formula & symmetry & case & theory & remark & result & experimental value \\
\hline
MoTe$_{2}$ & - & freestanding sheet, two monolayers stacked with a 180° twist, tellurium over hollow sites & vdW-DF-cx & - & ionization potential 5.01 eV & - \\
cubic GdPtBi & F$\bar{4}$3m, No. 216 & - & DFT (PBE) & - & formation energy -1.02 eV per atom & - \\
monoclinic PtNiSiGe & P2$_{1}$, No. 4 & 2/2 superlattice & PET-OMat-S (machine-learned potential) & - & volume 14.6 Å³ per atom & - \\
ZrS$_{2}$ & - & freestanding sheet, two monolayers in the same orientation, sulfur above sulfur & PBE+D3(BJ) & - & binding energy of the two layers 0.268 J/m² & - \\
A15 Nb$_{3}$Ga & - & - & BLYP & - & density of states within about 0.4 eV of the Fermi level 1.265 states/eV per atom & - \\
Pt$_{2}$STe & - & freestanding sheet, bilayer, parallel stacking, S over Te & RPBE & - & calculated band gap 0.00 eV & - \\
HfTiMo2CN3 & P3m1 & 2 + 2 superlattice & DFT (PBE) & - & formation energy -0.67 eV per atom & - \\
hexagonal WMoCo$_{6}$ & P$\bar{6}$m2, No. 187 & - & RPBE & doubtful: it includes the strain energy of another functional's geometry & formation energy -0.03 eV per atom & - \\
MoSe$_{2}$ & - & freestanding sheet, double layer, interlayer rotation 180°, Se–Se eclipsed across the interface & HSE06@PBE & - & electron affinity 3.52 eV & - \\
trigonal Ga$_{2}$NAs & P3m1, No. 156 & - & DFT (PBEsol) & - & volume 16.6 Å³ per atom & - \\
trigonal FeCoNi & P3m1, No. 156 & - & PW91 & - & density of states within about 0.4 eV of the Fermi level 1.250 states/eV per atom; spin polarisation near the Fermi level -44.24 %; largest spin moment on one atom 2.347 μB & - \\
WS$_{2}$ & - & freestanding sheet, 180°-twisted bilayer, S-on-W stacking & DFT (PBE) & - & electron affinity 3.73 eV & - \\
WSe$_{2}$ & - & freestanding sheet, double layer, interlayer rotation 180°, Se–Se eclipsed across the interface & DFT (PBE) & - & calculated smallest direct gap 1.721 eV & - \\
monoclinic HfTiTaNbN$_{4}$ & P2, No. 3 & 2/2 superlattice & LAK & - & density of states within about 0.4 eV of the Fermi level 0.380 states/eV per atom & - \\
rhombohedral Ca$_{2}$N & R$\bar{3}$m, No. 166 & - & r2SCAN meta-GGA & - & lattice constant a 3.602 Å; lattice constant c 19.31 Å; density 2.162 g/cm³; mean distance to the nearest neighbour 2.426 Å; mean distance from Ca to its 3 nearest neighbours 2.426 Å & a = 3.638 Å (anti-CdCl2 type) \\
InSbSe$_{2}$Te & - & freestanding sheet, 180°-twisted bilayer, Te-on-Se stacking & HSE06 hybrid DFT & doubtful & electron affinity 5.75 eV & - \\
WSTe & - & freestanding sheet, bilayer, parallel stacking, S over W & HSE06 hybrid DFT & doubtful & electron affinity 2.90 eV & - \\
trigonal Cd$_{3}$HgSeSTe$_{2}$ & P3m1, No. 156 & 1/1 superlattice & r2SCAN meta-GGA & doubtful: it includes the strain energy of another functional's geometry & formation energy -0.52 eV per atom & - \\
Bi2SeTe2 & - & sheet, two layers, parallel, Te over Se & PBE+D3(BJ) & doubtful & electron affinity 5.12 eV & - \\
MnFeNi2Ge2 & P-6m2 & 2 + 2 superlattice & optB86b-vdW & - & net magnetic moment 0.81 μB per atom & - \\
orthorhombic TaTiRu$_{2}$Rh$_{2}$Co$_{2}$ & Pmmm, No. 47 & 1/1 superlattice & DFT (PBE) & - & density of states within about 0.4 eV of the Fermi level 1.034 states/eV per atom & - \\
InGaSSe & - & sheet & DFT-LDA & doubtful & ionization potential 6.11 eV & - \\
tetragonal CoIrAl$_{2}$ & P4/mmm, No. 123 & - & DFT-LDA & - & net magnetic moment 0.02 μB per atom & - \\
tetragonal HfVO$_{4}$ & I$\bar{4}$m2, No. 119 & - & PET-OMat-S (machine-learned potential) & - & volume 12.8 Å³ per atom & - \\